OZn, Li incorporated on the Zn sublattice (Li<sub>Zn</sub>), q = -1, defect density 1×10²⁰ cm⁻³, without phonon-carrier scattering, orientational average
functional: HSE06 (partly with r2SCAN force constants) + T-matrix and Boltzmann transport
remark: the same calculation in r2SCAN missed its lab check on dopants that give free carriers; the defect's scattering is probably a little low
suppression of the phonon thermal conductivity at 300 K: 18 %
defect-induced thermal resistivity at 300 K: 4.1 m K/kW

diamond cubic Si (Fd-3m), S on Si's site, charge +1, 1 unpaired electron, no free-carrier scattering, 1e20 defects/cm³
functional: PBEsol (partly with r2SCAN force constants) + T-matrix and Boltzmann transport
remark: the same calculation in r2SCAN missed its lab check on dopants that give free carriers; leaves out scattering by the defect's spin or reorientation; from a small supercell, whose images affect the defect strongly
suppression of the phonon thermal conductivity at 300 K: 46 %
defect-induced thermal resistivity at 300 K: 6.4 m K/kW